[MACE-MPA-0 (machine-learned potential)] lithium indium oxide (LiInO₂) [I-42d]: incompressibility = 61 GPa
[PET-OMat-S (machine-learned potential)] Ag₂PbTe₃ [Imm2]: incompressibility = 35 GPa
[DFT (PBEsol)] calcium disulfide (CaS₂) [Immm]: incompressibility = 50 GPa
[SevenNet-0 (machine-learned potential)] Cd₂HgSSe₂ [P3m1]: incompressibility = 46 GPa
[SevenNet-l3i5 (machine-learned potential)] Zn2Y6Ga3Si [I4mm]: incompressibility = 65 GPa
[hybrid DFT (HSE06)] Ni₈Al₃B [P422]: incompressibility = 163 GPa
[DFT (PBEsol)] PbMgSnS₃ [P3m1]: incompressibility = 65 GPa
[PET-OMAD-S (machine-learned potential)] Mg3Hg4S5Se2 [R3m]: incompressibility = 54 GPa
[DFT (PBEsol)] Cs2YSbTe4 [P2/m]: incompressibility = 29 GPa
[DFT (PBEsol)] Na₃Mg₂BiO₆ [C2/m]: incompressibility = 93 GPa
[DFT (PBEsol)] MnNiAl [P4/nmm]: incompressibility = 204 GPa
[PET-OMat-S (machine-learned potential)] CsNa₂InCl₆ [R3]: incompressibility = 14 GPa